{"formula": "amorphous In-Ga-Zn oxide (In:Ga:Zn = 4:2:3)", "case": "O atom (bonded to 1 In and 3 Zn; 3.09 Å from the defect) at interstitial H (charge -1; as H on metal; nearest metals Zn at 1.6 Å, In at 2.0 Å, Zn at 2.7 Å, Zn at 2.8 Å and Zn at 3.1 Å)", "xc": "r2SCAN", "remark": "such values missed their lab check; a learned potential made the glass; usually not the lowest form at this charge; includes a lasting rearrangement of the glass", "C_Q (e²qQ/h) of ¹⁷O [MHz]": 2.89, "asymmetry η_Q of the quadrupole coupling tensor": 0.57}
{"formula": "amorphous Ga-Zn oxide (Ga:Zn = 1:1)", "case": "O atom (bonded to 2 Ga and 1 Zn at 1.82 to 1.99 Å), defect-free, quenched sample 8", "xc": "r2SCAN with semicore states", "remark": "such values missed their lab check; a learned potential made the glass; the sign means little, as η is near 1", "C_Q (e²qQ/h) of ¹⁷O [MHz]": 3.67}
{"formula": "amorphous In-Ga oxide (In:Ga = 1:1)", "case": "O atom (bonded to 3 In and 1 Ga; 3.56 Å from the defect) at an O vacancy with one H 2.4 Å away (charge -1; as H on metal; the missing O was bonded to 1 In and 2 Ga; the metals nearest to the vacant site are Ga at 1.3 Å, In at 1.9 Å, Ga at 2.2 Å, Ga at 3.6 Å and In at 3.6 Å)", "xc": "LAK on r2SCAN geometries", "remark": "such values missed their lab check; a learned potential made the glass; metals trap two of the electrons, and in HSE06 such forms are almost never as stable as charge +1", "C_Q (e²qQ/h) of ¹⁷O [MHz]": 1.93}
{"formula": "amorphous InGaZnO4 (cooled at 3 K/ps)", "case": "O atom (of a hydroxyl; neighbours Ga at 1.84 Å (which has 4 O), Zn at 2.02 Å (5 O); H at 0.983 Å; 0.98 Å from the defect) at interstitial H (charge +1; as a hydroxyl; nearest metals Ga at 2.4 Å, Zn at 2.5 Å, In at 2.9 Å, Zn at 3.0 Å and Ga at 3.3 Å)", "xc": "r2SCAN", "remark": "such values missed their lab check; a learned potential made the glass", "C_Q (e²qQ/h) of ¹⁷O [MHz]": 7.41, "asymmetry η_Q of the quadrupole coupling tensor": 0.59}